Calculated properties

According to HSE06, Y$_2$SiS [P4/mmm, No. 123] has an elastic constant C33 of 209.4 GPa, an elastic constant C44 of 44.09 GPa, a Poisson's ratio (Hill average) of 0.227, a longitudinal speed of sound in a polycrystal of 5.946 km/s, a transverse speed of sound in a polycrystal of 3.532 km/s and an elastic Debye temperature of 409.6 K.
At the GGA-PBEsol level, Ag$_4$Pd$_2$GaAl [P-6m2, No. 187] shows an elastic constant C33 of 171.5 GPa, an elastic constant C44 of 25.79 GPa, a Poisson's ratio (Hill average) of 0.388, a longitudinal speed of sound in a polycrystal of 4.176 km/s, a transverse speed of sound in a polycrystal of 1.787 km/s and an elastic Debye temperature of 235.1 K.
At the GGA-PBEsol level, SrGeSO6 [P312] shows an elastic constant C33 of 167.3 GPa, an elastic constant C44 of 49.52 GPa, a Poisson's ratio (Hill average) of 0.283, a longitudinal speed of sound in a polycrystal of 6.885 km/s, a transverse speed of sound in a polycrystal of 3.787 km/s and an elastic Debye temperature of 553.3 K.
According to rVV10, As2SSe2 [R-3m] has an elastic constant C33 of 46.07 GPa, an elastic constant C44 of 19.45 GPa and a Poisson's ratio (Hill average) of 0.242.
According to GGA-PBEsol, InSiO$_3$ [P-31m, No. 162] has an elastic constant C33 of 171.2 GPa, an elastic constant C44 of 40.67 GPa, a highest zone-centre vibration of the computed cell of 849.3 cm⁻¹, a Poisson's ratio (Hill average) of 0.308, a longitudinal speed of sound in a polycrystal of 6.500 km/s and a transverse speed of sound in a polycrystal of 3.421 km/s.
At the vdW-DF2 level, YTeCl [P4/nmm, No. 129] shows an elastic constant C33 of 106.1 GPa, an elastic constant C44 of 22.37 GPa, a Poisson's ratio (Hill average) of 0.305, a longitudinal speed of sound in a polycrystal of 4.230 km/s, a transverse speed of sound in a polycrystal of 2.242 km/s and an elastic Debye temperature of 247.0 K.
At the GGA-PBEsol level, BaMgLi$_2$V$_2$O$_8$ [P-3, No. 147] shows an elastic constant C33 of 140.8 GPa, an elastic constant C44 of 49.04 GPa, a Poisson's ratio (Hill average) of 0.264, a longitudinal speed of sound in a polycrystal of 6.049 km/s, a transverse speed of sound in a polycrystal of 3.426 km/s and an elastic Debye temperature of 495.2 K.
According to HSE06, Ir$_4$PdPt$_3$ [I4/mmm, No. 139] has an elastic constant C33 of 465.9 GPa, an elastic constant C44 of 188.6 GPa, a Poisson's ratio (Hill average) of 0.309, a longitudinal speed of sound in a polycrystal of 4.934 km/s, a transverse speed of sound in a polycrystal of 2.592 km/s and an elastic Debye temperature of 354.0 K.
According to GGA-PBEsol, CsNa$_2$Sb [R3m, No. 160] has an elastic constant C33 of 18.66 GPa, an elastic constant C44 of 2.09 GPa and a Poisson's ratio (Hill average) of 0.273.
According to WC, BaAg2Ga2 [I4/mmm] has an elastic constant C33 of 89.85 GPa, an elastic constant C44 of 24.08 GPa, a Poisson's ratio (Hill average) of 0.341, a longitudinal speed of sound in a polycrystal of 3.562 km/s, a transverse speed of sound in a polycrystal of 1.750 km/s and an elastic Debye temperature of 206.0 K.
At the BLYP level, KLi$_2$Sb [R3m, No. 160] shows an elastic constant C33 of 33.11 GPa, an elastic constant C44 of 2.90 GPa and a Poisson's ratio (Hill average) of 0.247.
At the HSE06 level, YHfGe [P4/nmm] shows an elastic constant C33 of 182.1 GPa, an elastic constant C44 of 56.88 GPa, a Poisson's ratio (Hill average) of 0.256, a longitudinal speed of sound in a polycrystal of 4.475 km/s, a transverse speed of sound in a polycrystal of 2.565 km/s and an elastic Debye temperature of 298.6 K.
At the GGA-PBEsol level, ZrNiCuAl [P6$_3$mc, No. 186] shows an elastic constant C33 of 255.7 GPa, an elastic constant C44 of 60.04 GPa, a Poisson's ratio (Hill average) of 0.301, a longitudinal speed of sound in a polycrystal of 5.980 km/s, a transverse speed of sound in a polycrystal of 3.192 km/s and an elastic Debye temperature of 434.0 K.
At the GGA-PBEsol level, Ga$_4$PAsSb$_2$ [R3m, No. 160] shows an elastic constant C33 of 127.5 GPa, an elastic constant C44 of 32.55 GPa, a Poisson's ratio (Hill average) of 0.253, a Vickers hardness (empirical estimate) of 5.431 GPa, a longitudinal speed of sound in a polycrystal of 4.555 km/s and a transverse speed of sound in a polycrystal of 2.620 km/s.
According to GGA-PBEsol, Pt$_2$Al$_3$ [P-3m1, No. 164] has an elastic constant C33 of 312.7 GPa, an elastic constant C44 of 84.87 GPa, a Poisson's ratio (Hill average) of 0.288, a longitudinal speed of sound in a polycrystal of 5.295 km/s, a transverse speed of sound in a polycrystal of 2.886 km/s and an elastic Debye temperature of 381.5 K.
At the GGA-PBEsol level, Cd$_4$SnS$_5$ [I4/mmm, No. 139] shows an elastic constant C33 of 136.7 GPa, an elastic constant C44 of 29.58 GPa, a Poisson's ratio (Hill average) of 0.316, a longitudinal speed of sound in a polycrystal of 4.507 km/s, a transverse speed of sound in a polycrystal of 2.339 km/s and an elastic Debye temperature of 285.3 K.
According to GGA-PBEsol, Zr5Ga [P4/mmm] has an elastic constant C33 of 124.1 GPa, an elastic constant C44 of 50.19 GPa, a Poisson's ratio (Hill average) of 0.358, a longitudinal speed of sound in a polycrystal of 4.580 km/s, a transverse speed of sound in a polycrystal of 2.152 km/s and an elastic Debye temperature of 261.4 K.
According to GGA-PBEsol, CaCu$_2$Sn [R-3m, No. 166] has an elastic constant C33 of 52.98 GPa, an elastic constant C44 of 20.43 GPa, a Drude plasma energy (mean over directions) of 4.756 eV, a Drude plasma energy (in the basal plane) of 5.379 eV, a Drude plasma energy (along c) of 3.158 eV and a resistivity times mean free path, ρλ (mean over directions) of 18.29 10⁻¹⁶ Ω m².
At the GGA-PBEsol level, Hf$_4$Mo [R-3m, No. 166] shows an elastic constant C33 of 243.3 GPa, an elastic constant C44 of 39.75 GPa, a Drude plasma energy (mean over directions) of 3.736 eV, a Drude plasma energy (in the basal plane) of 3.632 eV, a Drude plasma energy (along c) of 3.935 eV and a resistivity times mean free path, ρλ (mean over directions) of 14.11 10⁻¹⁶ Ω m².
At the GGA-PBEsol level, HfMo$_5$Ga$_2$ [P-4m2, No. 115] shows an elastic constant C33 of 377.0 GPa, an elastic constant C44 of 85.47 GPa, a Poisson's ratio (Hill average) of 0.291, a longitudinal speed of sound in a polycrystal of 5.803 km/s, a transverse speed of sound in a polycrystal of 3.149 km/s and an elastic Debye temperature of 420.0 K.
According to HSE06, GdRhH$_6$ [R-3m, No. 166] has an elastic constant C33 of 128.5 GPa, an elastic constant C44 of 40.27 GPa, a largest spin moment on one atom of 6.982 μB, a Poisson's ratio (Hill average) of 0.238, a longitudinal speed of sound in a polycrystal of 4.685 km/s and a transverse speed of sound in a polycrystal of 2.746 km/s.
At the GGA-PBEsol level, Zr$_2$Ge [I4/mcm, No. 140] shows an elastic constant C33 of 243.5 GPa, an elastic constant C44 of 110.2 GPa, a Drude plasma energy (mean over directions) of 3.637 eV, a Drude plasma energy (in the basal plane) of 2.906 eV, a Drude plasma energy (along c) of 4.775 eV and a resistivity times mean free path, ρλ (mean over directions) of 18.21 10⁻¹⁶ Ω m².
At the GGA-PBEsol level, Ge$_3$Si [R3m, No. 160] shows an elastic constant C33 of 161.0 GPa, an elastic constant C44 of 47.67 GPa, a Poisson's ratio (Hill average) of 0.212, a Vickers hardness (empirical estimate) of 8.016 GPa, a longitudinal speed of sound in a polycrystal of 5.593 km/s and a transverse speed of sound in a polycrystal of 3.382 km/s.
According to GGA-PBEsol, ZrTi$_5$O$_6$ [P-62m, No. 189] has an elastic constant C33 of 425.2 GPa, an elastic constant C44 of 146.8 GPa, a highest zone-centre vibration of the computed cell of 596.2 cm⁻¹, an energy of mixing from TiO and ZrO in the P-62m structure of 25.78 meV/atom, a Poisson's ratio (Hill average) of 0.250 and a longitudinal speed of sound in a polycrystal of 8.541 km/s.
At the GGA-PBEsol level, Cs$_2$SnTeO$_6$ [R3, No. 146] shows an elastic constant C33 of 9.98 GPa, an elastic constant C44 of 22.00 GPa, a Poisson's ratio (Hill average) of 0.242, a longitudinal speed of sound in a polycrystal of 3.289 km/s, a transverse speed of sound in a polycrystal of 1.919 km/s and an elastic Debye temperature of 236.8 K.
At the HISS level, Ca2RuNiGe2 [P-4m2] shows an elastic constant C33 of 64.54 GPa, an elastic constant C44 of 43.94 GPa, a Poisson's ratio (Hill average) of 0.220, a longitudinal speed of sound in a polycrystal of 4.887 km/s, a transverse speed of sound in a polycrystal of 2.928 km/s and an elastic Debye temperature of 358.2 K.
At the GGA-PBEsol level, MgAu$_5$Al [P4/mmm, No. 123] shows an elastic constant C33 of 158.8 GPa, an elastic constant C44 of 54.51 GPa, a Poisson's ratio (Hill average) of 0.390, a longitudinal speed of sound in a polycrystal of 3.475 km/s, a transverse speed of sound in a polycrystal of 1.478 km/s and an elastic Debye temperature of 191.8 K.
According to GGA-PBEsol, MgLaCo$_2$P$_2$ [P-3m1, No. 164] has an elastic constant C33 of 221.3 GPa, an elastic constant C44 of 82.88 GPa, a Poisson's ratio (Hill average) of 0.254, a longitudinal speed of sound in a polycrystal of 6.092 km/s, a transverse speed of sound in a polycrystal of 3.498 km/s and an elastic Debye temperature of 466.2 K.
According to GGA-PBEsol, NbSiSb [P4/nmm] has an elastic constant C33 of 275.8 GPa, an elastic constant C44 of 114.6 GPa, a Drude plasma energy (mean over directions) of 2.407 eV, a Drude plasma energy (in the basal plane) of 2.394 eV, a Drude plasma energy (along c) of 2.432 eV and a resistivity times mean free path, ρλ (mean over directions) of 43.80 10⁻¹⁶ Ω m².
At the GGA-PBEsol level, TaV$_3$Si$_2$C$_2$ [P3m1, No. 156] shows an elastic constant C33 of 332.1 GPa, an elastic constant C44 of 196.9 GPa, a Poisson's ratio (Hill average) of 0.274, a longitudinal speed of sound in a polycrystal of 7.147 km/s, a transverse speed of sound in a polycrystal of 3.990 km/s and an elastic Debye temperature of 582.9 K.
At the HSE06 level, BaMgZn2Ga2 [P-3m1] shows an elastic constant C33 of 83.91 GPa, an elastic constant C44 of 22.49 GPa, a Poisson's ratio (Hill average) of 0.236, a longitudinal speed of sound in a polycrystal of 4.080 km/s, a transverse speed of sound in a polycrystal of 2.399 km/s and an elastic Debye temperature of 279.7 K.
At the HSE06 level, eta-Ti$_3$N$_2$ shows an elastic constant C33 of 480.7 GPa, an elastic constant C44 of 135.4 GPa, a Poisson's ratio (Hill average) of 0.225, a longitudinal speed of sound in a polycrystal of 9.278 km/s, a transverse speed of sound in a polycrystal of 5.530 km/s and an elastic Debye temperature of 820.7 K.